formula & space group & system & theory & remark & result \\
\hline
4H-SiC & - & Ge$_\text{C}$, 4H, C h-site, charge state 0, isotropic average & HSE06 (partly with r2SCAN force constants) + T-matrix and Boltzmann transport & the same calculation in r2SCAN missed its lab check & threshold defect concentration (lowering the lattice thermal conductivity at 300 K by 10%) 2e+18 cm⁻³; threshold defect concentration (lowering the lattice thermal conductivity at 300 K by 50%) 5.2e+19 cm⁻³ \\
alpha-Al2O3 & R-3c & Sn on Al's site, charge +1, no free-carrier scattering, averaged over directions & r2SCAN + T-matrix and Boltzmann transport & this method missed its lab check on dopants that give free carriers; the defect's scattering is probably a little low & threshold defect concentration (lowering the lattice thermal conductivity at 300 K by 10%) 2.4e+19 cm⁻³; threshold defect concentration (lowering the lattice thermal conductivity at 300 K by 50%) 4.4e+20 cm⁻³ \\
C & Fd$\bar{3}$m & Li$_\text{C}$, charge state 0, 3 unpaired spins & r2SCAN + T-matrix and Boltzmann transport & this method missed its lab check; leaves out scattering by the defect's spin or reorientation; rough, as an atom is too loosely held to be harmonic & threshold defect concentration (lowering the lattice thermal conductivity at 300 K by 10%) 1.4e+18 cm⁻³; threshold defect concentration (lowering the lattice thermal conductivity at 300 K by 50%) 2.3e+19 cm⁻³ \\
diamond cubic Si & Fd$\bar{3}$m & Fe$_\text{Si}$, q = -1, 1 unpaired spin, without phonon-carrier scattering & r2SCAN + T-matrix and Boltzmann transport & this method missed its lab check on dopants that give free carriers; leaves out scattering by the defect's spin or reorientation; rough, as its electronic state depends on the k-points & threshold defect concentration (lowering the lattice thermal conductivity at 300 K by 10%) 5e+17 cm⁻³; threshold defect concentration (lowering the lattice thermal conductivity at 300 K by 50%) 2.1e+19 cm⁻³ \\
ZnInGaO$_4$ & R3m & Mg$_\text{In}$, orientationally averaged, ordered configuration, +1 charge state, without scattering by free carriers & r2SCAN + T-matrix and Boltzmann transport & this method missed its lab check on dopants that give free carriers; the defect's scattering is probably a little low; the real, disordered material conducts heat much less well & threshold defect concentration (lowering the lattice thermal conductivity at 300 K by 10%) 2.6e+19 cm⁻³; threshold defect concentration (lowering the lattice thermal conductivity at 300 K by 50%) 4.6e+20 cm⁻³ \\
ZB GaAs & - & Sn$_\text{Ga}$, +1 charge state, excluding phonon scattering by free carriers & PBEsol (partly with r2SCAN force constants) + T-matrix and Boltzmann transport & the same calculation in r2SCAN missed its lab check on dopants that give free carriers; the defect's scattering is probably a little low & threshold defect concentration (lowering the lattice thermal conductivity at 300 K by 10%) 4.5e+19 cm⁻³; threshold defect concentration (lowering the lattice thermal conductivity at 300 K by 50%) 8.6e+20 cm⁻³ \\
beta-Ga$_2$O$_3$ & - & C$_\text{O}$, O site with CN = 3 (two neighbors are tetrahedral Ga), charge 0, C off-center after relaxation, direction-averaged & HSE06 (partly with r2SCAN force constants) + T-matrix and Boltzmann transport & the same calculation in r2SCAN missed its lab check & threshold defect concentration (lowering the lattice thermal conductivity at 300 K by 10%) 1e+20 cm⁻³ \\
bixbyite In$_2$O$_3$ & - & Cu$_\text{In}$, S$_6$ site of the In sublattice, net charge +2, ignoring scattering by free electrons and holes & r2SCAN + T-matrix and Boltzmann transport & this method missed its lab check on dopants that give free carriers; the defect's scattering is probably a little low; sensitive to a small gap between the defect's levels & threshold defect concentration (lowering the lattice thermal conductivity at 300 K by 10%) 1e+20 cm⁻³ \\
zinc-blende GeSi & F-43m & interstitial H, ordered model, charge +1, no free-carrier scattering & HSE06 (partly with r2SCAN force constants) + T-matrix and Boltzmann transport & the same calculation in r2SCAN missed its lab check on dopants that give free carriers; the real, disordered material conducts heat much less well; rough, as an atom is too loosely held to be harmonic & threshold defect concentration (lowering the lattice thermal conductivity at 300 K by 10%) 1.1e+19 cm⁻³; threshold defect concentration (lowering the lattice thermal conductivity at 300 K by 50%) 2.7e+20 cm⁻³ \\
MgO & Fm$\bar{3}$m & Fe$_\text{i}$, q = +2, 4 unpaired spins, without phonon-carrier scattering & HSE06 (partly with r2SCAN force constants) + T-matrix and Boltzmann transport & the same calculation in r2SCAN missed its lab check on dopants that give free carriers; the defect's scattering is probably a little low; leaves out scattering by the defect's spin or reorientation & threshold defect concentration (lowering the lattice thermal conductivity at 300 K by 10%) 1.2e+19 cm⁻³; threshold defect concentration (lowering the lattice thermal conductivity at 300 K by 50%) 1.4e+20 cm⁻³ \\
zinc-blende BP & - & Co$_\text{B}$, q = +1, 1 unpaired spin, without phonon-carrier scattering & r2SCAN + T-matrix and Boltzmann transport & this method missed its lab check on dopants that give free carriers; leaves out scattering by the defect's spin or reorientation; rough, as its spin state depends on the k-points & threshold defect concentration (lowering the lattice thermal conductivity at 300 K by 10%) 6.2e+17 cm⁻³; threshold defect concentration (lowering the lattice thermal conductivity at 300 K by 50%) 1.3e+19 cm⁻³ \\
zinc-blende InP & - & Sb$_\text{In}$, neutral charge state & PBEsol (partly with r2SCAN force constants) + T-matrix and Boltzmann transport & the same calculation in r2SCAN missed its lab check; from a small supercell, whose images affect the defect strongly; the force constants are rough & threshold defect concentration (lowering the lattice thermal conductivity at 300 K by 10%) 5.9e+17 cm⁻³; threshold defect concentration (lowering the lattice thermal conductivity at 300 K by 50%) 1.9e+19 cm⁻³ \\
cubic BN & - & Ni$_\text{i}$, neutral charge state & r2SCAN + T-matrix and Boltzmann transport & this method missed its lab check; rough, as a distortion around the defect is nearly unstable & threshold defect concentration (lowering the lattice thermal conductivity at 300 K by 10%) 1.7e+18 cm⁻³; threshold defect concentration (lowering the lattice thermal conductivity at 300 K by 50%) 2.3e+19 cm⁻³ \\
wurtzite AlN & - & H$_\text{N}$, net charge -1 e, 1 unpaired e⁻, H relaxed off-site as in an interstitial-vacancy complex, free-carrier scattering not included, orientation-averaged & PBEsol (partly with r2SCAN force constants) + T-matrix and Boltzmann transport & the same calculation in r2SCAN missed its lab check on dopants that give free carriers; the defect's scattering is probably a little low; leaves out scattering by the defect's spin or reorientation; the change in the bonds probably reaches beyond the atoms calculated; from a small supercell, whose images affect the defect strongly & threshold defect concentration (lowering the lattice thermal conductivity at 300 K by 10%) 2.6e+18 cm⁻³; threshold defect concentration (lowering the lattice thermal conductivity at 300 K by 50%) 3.8e+19 cm⁻³ \\